crystal, case, functional, remark, quadrupole coupling C_Q of ¹¹⁵In [MHz], field-gradient asymmetry η
a-InGaZnO₄ (cooling rate 3 K/ps), "In atom (bonded to 5 O; to 6 O without the defect; 2.58 Å from the defect) at an O vacancy holding one H (charge +1; as H on metal; the missing O was bonded to 2 In, 1 Ga and 1 Zn; nearest metals Ga at 1.6 Å, Zn at 2.0 Å, In at 2.2 Å, In at 2.6 Å and Zn at 3.3 Å)", r2SCAN, "such values missed their lab check, which had only other elements; a learned potential made the glass", -263, 0.08